Calculated properties

Compound & Symmetry & Case & Theory & Magnetic moment [μB per atom] \\
\hline
Rb2VMnF6 & Fm-3m & - & SCAN+rVV10 & 0.2 \\
cubic InCo$_{2}$Ta & Fm$\bar{3}$m, #225 & constrained to the TaRu$_{2}$In lattice & DFT-LDA & 0.5 \\